Calculated properties

aluminum atom replacing molybdenum in a free-standing 2H-MoTe2 monolayer
functional: dielectric-dependent range-separated hybrid r2SCAN
remark: such values missed their lab check
transition level above valence band (+1/0): 0.19 eV
transition level below conduction band (+1/0): 1.72 eV
transition level relative to the vacuum level (+1/0): -5.21 eV
transition level above valence band (0/-1): 1.09 eV
transition level below conduction band (0/-1): 0.81 eV
transition level relative to the vacuum level (0/-1): -4.30 eV